DFT results

| Formula | Symmetry | Case | Method | Remark | Result |
|---|---|---|---|---|---|
| ordered CoGe₁.₅Sn₀.₅ | Aem2, no. 39 | - | DFT (PBEsol) | - | heat of formation -0.2 eV/atom |
| FeCo2Pt | I-4m2 | (100) surface, 5.4 Å film | DFT (PBEsol) | - | work function Φ 4.9 eV |
| (110) W₅Ta₃ surface | P4/mmm, no. 123 | 11.3 Å slab | HISS | - | work function Φ 5.0 eV |
| HfZrMo2O10 | P-1 | - | DFT (PBEsol) | doubtful: it relaxed to a cell whose proportions differ from the given one's by over 8% | heat of formation -2.6 eV/atom |
| KHBr₂ | I4/mcm, no. 140 | - | DFT (r2SCAN) | - | arithmetic mean of the Voigt and Reuss shear moduli 7.87 GPa; Young's modulus (Voigt–Reuss–Hill average) 19.88 GPa; stiffness matrix element C11 28.77 GPa; stiffness matrix element C12 14.19 GPa; stiffness matrix element C13 7.17 GPa; stiffness matrix element C33 17.88 GPa |
| CrNaK₂F₆ | Fm3̄m, no. 225 | - | DFT (LDA) | - | highest spin magnetic moment among all atomic sites 2.949 μ_B |
| NiYSiN | P4/nmm, no. 129 | - | DFT (PBEsol) | without LO-TO splitting | highest-frequency Γ mode without LO–TO splitting 820 1/cm |
| (110) Sn₄RhLa₂ surface | Amm2, no. 38 | 8.1 Å slab | optB88-vdW | - | DOS near EF (about ±0.2 eV) 0.692 states/eV per atom |
| ReMoS₃Te | Pm, no. 6 | - | DFT (LDA) | doubtful: it includes the strain energy of another functional's geometry | heat of formation -0.6 eV/atom |
| shandite Sn₂Co₃Se₂ | R3̄m, no. 166 | neutral Co vacancy defect (VCo), 28 atoms per supercell, pure elements as reference | DFT (PBEsol) | - | ΔEf 0.2 eV |
| BaCa3Mg4Bi8 | I4mm | - | optPBE-vdW | - | calculated band-gap energy 0.0 eV |
| GaHgCdCuSe₄ | C2, no. 5 | - | PET-OMat-S (machine-learned potential) | - | energy of mixing ΔE_mix (reference states: CuHg₂GaSe₄ and CuCd₂GaSe₄, both in space group I4̄2m) 1.076 meV per atom |